Calculated properties

| Compound | Symmetry | System | Theory | Remark | Result |
|---|---|---|---|---|---|
| amorphous In-Ga-Zn oxide (In:Ga:Zn = 2:1:2) | - | Zn atom (bonded to 4 O; to 5 O without the defect; 2.74 Å from the defect) at interstitial H (charge -1; as a hydroxyl; nearest metals Zn at 2.4 Å, In at 2.5 Å, Zn at 2.7 Å, Zn at 2.7 Å and In at 2.9 Å) | DFT-r2SCAN | such values missed their lab check; a learned potential made the glass; metals trap two of the electrons, and in HSE06 such forms are almost never as stable as charge +1; includes a lasting rearrangement of the glass | quadrupole coupling C_Q of ⁶⁷Zn 24.0 MHz; field-gradient asymmetry η 0.80 |
| bare (110)-oriented molybdenum surface | - | C atom (bonded to 4 C) of intact adsorbed tBuCOOH, adsorption density 0.89 nm⁻² | PBEsol ΔSCF on r2SCAN+rVV10 geometries | not checked against measurements | core-level C 1s binding-energy shift (relative to C bonded to 4 C in gaseous tBuCOOH, after adding the adsorbate-free surface's work function) -1.17 eV |
| OH-terminated amorphous HfO$_{2}$ (6.7 OH nm⁻²) | - | reaction Ru(dmpd)2 → Ru(dmpd)* + dmpd* (Ru(dmpd)2 = bis(2,4-dimethylpentadienyl)ruthenium), 1.19 nm² supercell | HSE06-D3(BJ)//r2SCAN+rVV10 | not checked against measurements; one patch of a glass that a learned potential made; other bonds change too | reaction energy (from the separated reactants to the adsorbed products) 0.80 eV |
| HfF$_{4}$ (bulk) | C2/c | etch reaction HfF4(s) + HCl(g) → HfF3Cl(g) + HF(g) | ωB97M-V//r2SCAN+rVV10 | only r2SCAN+rVV10 has a lab check's verdict | overall reaction energy per atom removed 2.95 eV |
| gaseous Cr(Me-amd)3 | - | Me-amd: N,N'-dimethylacetamidinato | PBE0-D3(BJ) | - | shortest Cr-N distance (centre to ligand) 2.035 Å; longest Cr-N distance (centre to ligand) 2.038 Å; intrinsic atomic orbital charge on the central Cr 1.35 e; Bader charge on the central Cr 1.78 e |
| surface step Al(CH$_{3}$)$_{3}$Cl* + ScCl$_{2}$* → Al(CH$_{3}$)$_{2}$Cl* + Sc(CH$_{3}$)Cl$_{2}$* on the Al/Sc-terminated (111) face of Al$_{3}$Sc | - | - | harmonic transition-state theory on optB88-vdW//rev-vdW-DF2 | the same calculation in rev-vdW-DF2 missed its lab check on barriers; the saddle is only one stage's, and another may be higher; DFT didn't follow the whole path | log10 of the backward rate constant in s⁻¹ (300 °C, per site at unit coverages) 6.2 |
| the gas-phase dissociative electron attachment e⁻ + HfCp(OH)3 → HfCp(OH)2 + OH⁻ | - | - | r2SCAN-D4//ωB97X-D3(BJ) | not checked against measurements | thermochemical threshold energy at 0 K 3.63 eV |
| gas-phase oxidative addition of NH$_{3}$ to Ir(CH$_{2}$CHCH$_{2}$)(CO)$_{3}$ to form IrH(CH$_{2}$CHCH$_{2}$)(NH$_{2}$)(CO)$_{3}$ | - | - | transition-state theory with Eckart tunneling on ωB97M-V//ωB97X-D3(BJ) | this method missed its lab check on rates; may be far slower at low pressure | log10 of the reaction probability per collision (100 °C, high-pressure limit) -29.1; log10 of the reaction probability per collision (200 °C, high-pressure limit) -23.9; log10 of the reaction probability per collision (300 °C, high-pressure limit) -20.4; log10 of the reaction probability per collision (400 °C, high-pressure limit) -17.9 |
| amorphous InGaZnO4 of low density (5.53 g/cm³) | - | O atom (bonded to 4 Zn; to 5 Zn without the defect; 3.47 Å from the defect) at an O vacancy (charge +2; the missing O was bonded to 1 In, 1 Ga and 1 Zn; nearest metals Ga at 1.8 Å, Zn at 1.8 Å, In at 2.2 Å, Zn at 2.8 Å and Zn at 3.3 Å) | LAK on r2SCAN geometries | such values missed their lab check; a learned potential made the glass | quadrupole coupling C_Q of ¹⁷O 3.20 MHz |
| post-reaction complex for the gas-phase silyl transfer HfCl$_{4}$ + SiHCl$_{3}$ → Hf(SiCl$_{3}$)Cl$_{3}$ + HCl | - | multiplicity: singlet | ωB97X-D3(BJ) | - | H-Cl distance (bond that the reaction forms) 1.30 Å; H-Cl Mayer bond order (bond that the reaction forms) 0.89 |
| wurtzite CdS | P6$_{3}$mc | F on the S site, optimal growth conditions for doping, F at -3.8 eV and S at -1.57 eV on a chemical-potential scale where the pure elements are 0 | r2SCAN+rVV10 with HSE06 band edges | not checked against measurements | formation energy with Fermi level at valence band top (charge +1) -0.57 eV; formation energy with Fermi level at valence band top (charge -1) 3.48 eV; formation energy with Fermi level in mid gap 0.54 eV |
| wurtzite AlN co-doped with Ca (8.33% of cation sites) and Ti (8.33% of cation sites) | - | (0001) epitaxial film, +3% biaxial strain, alloy modeled by one Al$_{40}$Ca$_{4}$Ti$_{4}$N$_{48}$ SQS | DFT (LDA) | not checked against measurements | static permittivity perpendicular to c (at fixed strain) 9.99; static permittivity along c (at fixed strain) 13.14 |
| dissociative electron capture by gaseous SiHF$_{2}$Br to give SiHFBr⁻ and atomic fluorine | - | - | B2GP-PLYP-D3(BJ)//ωB97X-D3(BJ) | not checked against measurements | thermochemical threshold energy at 0 K 4.59 eV |
| 4H-SiC | - | Co on the C site, 4H polytype, C k site, charge state -1, off-site Co resembling an interstitial-vacancy pair, free-carrier scattering neglected, directionally averaged | PBEsol (partly with r2SCAN force constants) + T-matrix and Boltzmann transport | the same calculation in r2SCAN missed its lab check on dopants that give free carriers; the defect's scattering is probably a little low; rough, as it's largely extrapolated to long waves; from a small supercell, whose images affect the defect strongly | lattice thermal conductivity at 300 K (1e21 defects/cm³) 47.6 W/(m K) |
| O vacancy holding two H in amorphous In-Ga-Zn oxide (In:Ga:Zn = 4:1:1) | - | - | DFT-r2SCAN | a learned potential made the glass; not checked against measurements; the RPA puts such levels lower in energy | standard deviation over sites of the transition level (+2/0) 0.19 eV; standard deviation over sites of the transition level (+2/0, after any downhill hop at each charge) 0.17 eV |
| am-In$_{2}$O$_{3}$ | - | In atom (bonded to 6 O; 3.90 Å from the defect) at an O vacancy holding two H (charge +2; as one H on metal and a hydroxyl; the missing O was bonded to 4 In; nearest metals In at 2.0 Å, In at 2.3 Å, In at 2.4 Å, In at 3.0 Å and In at 3.7 Å) | DFT-r2SCAN | not checked against measurements; a learned potential made the glass; without the cell's charged background, about 0.2 eV higher per unit of positive charge; with the core hole its sign may differ | initial-state In 1s binding-energy shift (relative to its element's mean in the defect-free film) -0.42 eV; initial-state In 1s binding-energy shift (relative to the same atom without the defect) 0.17 eV |
| c-[CCCH(O)CHCH]* → CCHCHCH(C)O* on Ru(10$\bar{1}$1) | - | - | rev-vdW-DF2 | the saddle has no imaginary mode on a rigid slab; DFT didn't follow the whole path | C-C distance in the transition state (breaking bond) 2.00 Å; net Bader charge on the adsorbate in the transition state -1.22 e; zero-point correction to the forward barrier -0.08 eV |
| bare TiO$_{2}$(101) (anatase) | - | reaction MoO2Cl2 → MoO2Cl* + Cl* (dissociative adsorption), 1.16 nm² surface cell | RPBE//r2SCAN+rVV10 | not checked against measurements | adsorption energy before reaction (negative if bound) 0.19 eV; reaction energy (from the separated reactants to the product) -0.05 eV |
| Zn-doped rocksalt GaN with 6.25% cation substitution and charge-compensating vacancies on 2.08% of the nitrogen sites | - | σ = 0, single SQS configuration, Ga$_{45}$Zn$_{3}$N$_{47}$ | DFT-r2SCAN | not checked against measurements | lattice constant a 4.232 Å |
| InP | - | interstitial O | r2SCAN+rVV10 with HSE06 band edges | a further charge may be stable; a lower state may be missing | only stable charge 0.00 e |
| gas-phase dissociation TaCl4(StBu)⁺ → TaCl4⁺ + StBu | - | - | ωB97M-V//ωB97X-D3(BJ) | not checked against measurements | dissociation energy at 0 K 1.34 eV |
| perovskite LaScO3 | - | (110) film at +2% biaxial strain, space group Pnma, pseudocubic axes a ≤ b, single domain at 0 K and fixed strain | DFT-PBEsol | not checked against measurements | permittivity between fields of ±1 MV/cm (normal to the film) 32.8; polarization induced by 1 MV/cm (normal to the film) 2.82 μC/cm²; energy density stored at 1 MV/cm (normal to the film) 1.40 J/cm³ |
| wurtzite GaN | P63mc | B on Ga's site next to F on N's site, charge 0, C3v symmetry, local vibrational mode: the 5th highest of 5, in a phonon gap | DFT-r2SCAN | its lab check passed, but had no case like this | harmonic wavenumber 411 cm-1; harmonic wavenumber (¹⁰B in place of ¹¹B at the defect's B) 413 cm-1 |
| uncovered TiN(100) vs. amorphous Si$_{3}$N$_{4}$ functionalized with NH$_{2}$ at 4.3/nm² and NH at 4.3/nm² | - | initial uptake of tricarbonyl(trimethylenemethane)ruthenium after the inhibitor pyrrole (100 Pa; a full layer wherever it stays), 10 Pa precursor partial pressure | transition-state theory on optB88-vdW//r2SCAN+rVV10 (no better than guessing on published processes) | r2SCAN+rVV10 missed its lab check on sticking probabilities; first steps on ideal surfaces, not a film's selectivity; one patch of a glass that a learned potential made; the limits are for a further step that takes 1 s or no time; the slab has a lower form; this approach missed its lab check on selectivity; uptake on Si3N4 is rough; uptake on TiN(100) is rough | lower limit of log10 of the uptake rate on TiN(100) over that on Si3N4 (150 °C) -15.7; lower limit of log10 of the uptake rate on TiN(100) over that on Si3N4 (250 °C) -13.9; lower limit of log10 of the uptake rate on TiN(100) over that on Si3N4 (350 °C) -12.0; upper limit of log10 of the uptake rate on TiN(100) over that on Si3N4 (150 °C) -4.6; upper limit of log10 of the uptake rate on TiN(100) over that on Si3N4 (250 °C) -2.7; upper limit of log10 of the uptake rate on TiN(100) over that on Si3N4 (350 °C) -2.6 |